Simulation summary

- tetragonal BaBr4Rb2 (I-42d, #122): r2SCAN+rVV10 average volume per atom 35.1 Å³ per atom
- cubic AgCl6Cs2Sc (Fm-3m, #225): DFT-PBE average volume per atom 29.8 Å³ per atom
- trigonal H6Li2O6Pt (P312, #149): DFT-HSE06 calculated energy band gap 3.93 eV
- hexagonal Au2Ho6Ir (P-62m, #189): the learned potential PET-OMat, at its own relaxed structure and not DFT's volume after relaxation with a machine learning potential 25.44 Å³ per atom, MLFF-predicted E_form after MLFF relaxation -0.660 eV per atom, ML-potential decomposition energy (negative if stable, all structures relaxed with the same potential) 41 meV atom⁻¹